Calculated properties

[PET-OMAD-S (machine-learned potential)] In-Au compound InAu3 [Fm-3m, No. 225] (remark: doubtful: the cell and its end members may not have kept one structure): enthalpy of mixing ΔH_mix with respect to pure Im-3m gold and Im-3m indium = -111.0 meV per atom